Mn5NiS8 (space group I-4m2), substitutional cobalt on the manganese site (6-fold site), 1 in 10 by PBEsol+DMFT -> maximum long-time d-shell magnetic moment in the paramagnetic phase 3.680 Bohr magnetons, largest instantaneous d-shell magnetic moment 3.839 Bohr magnetons